Computed values

[r2SCAN+D3(BJ)] C₁₂H₁₄Cl₂N₂O₈ in No. 2, under 3 GPa: calculated smallest direct gap = 3.706 eV